Computed values

crystal, space group, case, method, remark, result, expt.
BaAg2P2, I4/mmm, -, AM05, doubtful: it includes the strain energy of another functional's geometry, energy of formation -0.48 eV/atom, -
Ir3In2Al, P4/mmm, (001) in-plane biaxial strain of +2.4%, r²SCAN, -, "density of states within about 0.2 eV of the Fermi level 0.311 states/eV per atom; energy relative to the unstrained cell 14.51 meV/atom; mean in-plane stress, positive in tension 5.904 GPa", -
LaPdSi, P63/mmc, -, GGA-PBEsol, -, phonon-limited resistivity at 300 K 56.9 μΩ cm, -
SrHfPdAs2, I-4m2, cell parameters taken from SrHfNiAs2, HSE, -, lowest optical phonon at the zone centre (negative if imaginary) 77.01 cm⁻¹, -
ScNb4Cu, P4/mmm, cell parameters taken from ScZr4Cu, r²SCAN, -, "resistivity times mean free path, ρλ (along c) 17.45 10⁻¹⁶ Ω m²", -
TaFeCoSi, F-43m, -, HSE, -, lowest optical phonon at the zone centre (negative if imaginary) 203.0 cm⁻¹, -
AuPt2Sn, P4/mmm, -, r²SCAN, -, lowest optical phonon at the zone centre (negative if imaginary) 50.46 cm⁻¹, -
TiRu2AgAl2, Cmmm, -, GGA-PBEsol, -, phonon-limited resistivity at 300 K 20.0 μΩ cm, -
ordered Zn0.5Hg0.5PbS2, P-42m, -, GGA-PBEsol, doubtful, mean electronic relative permittivity 8.218; long-wavelength refractive index (mean over directions) 2.867, -
Cu3N (copper nitride), P6322, cell parameters taken from Ni3N, PET-OMat-S (machine-learned potential), -, lowest optical phonon at the zone centre (negative if imaginary) 67.36 cm⁻¹, -
YAlAs2, P3m1, -, GGA-PBEsol, -, lowest optical phonon at the zone centre (negative if imaginary) 34.09 cm⁻¹; mean electronic relative permittivity 9.829; long-wavelength refractive index (mean over directions) 3.135, -
SrAg2Te2, P-3m1, -, WC, doubtful: the cell is unstable against strain in DFT, elastic constant C11 53.23 GPa; elastic constant C12 58.16 GPa; elastic constant C13 37.34 GPa; elastic constant C33 64.36 GPa; elastic constant C44 -27.09 GPa, -
KLi2F3, Immm, (010) in-plane biaxial strain of +0.8%, HISS, -, calculated band gap 10.60 eV, -
NS (sulfur mononitride), P21/c, -, HSE06+D3, without LO-TO splitting, top optical phonon 1006 cm-1, -
WNbS2Se2, P-6m2, -, LDA, -, calculated band gap 0.00 eV, -
Mg2NaAlTe4, I-42m, -, PET-OMAD-S (machine-learned potential), -, energy of formation -0.71 eV/atom, -
InGa2Al3As4Sb2, Cm, -1.5% axial strain in the [100] direction, PET-OMAD-S (machine-learned potential), -, "energy relative to the unstrained cell 1.449 meV/atom; uniaxial stress, positive in tension -1.201 GPa", -
SrBi2O6, P-31m, +1.5% biaxial strain in the (10-10) plane, DD-RSH-CAM+SOC, -, calculated band gap 4.20 eV, unstrained SrBi2O6 (P-31m): optical gap 2.0 eV (diffuse reflectance)
ordered BeZnSe1.5Te0.5, R3m, -, rSCAN, -, energy of formation -0.72 eV/atom, -
CsYS2, P63/mmc, -, HSE, -, calculated smallest direct gap 3.820 eV, -
ScPd5Sb, P4/mmm, on the lattice of ScPd5As, GGA-PBEsol, -, density of states within about 0.2 eV of the Fermi level 0.165 states/eV per atom, -
2H-NbSe2, P63/mmc, +1.5% biaxial strain in the (0001) plane, r²SCAN+D3(BJ), -, "density of states within about 0.2 eV of the Fermi level 0.973 states/eV per atom; energy relative to the unstrained cell 6.283 meV/atom; mean in-plane stress, positive in tension 2.792 GPa", -
ordered AgAlS0.5Se1.5, C2, -, GGA-PBEsol, without LO-TO splitting, top optical phonon 411 cm-1, -
ZrNbV4, F-43m, -, HSE12s, -, density of states within about 0.2 eV of the Fermi level 1.452 states/eV per atom, -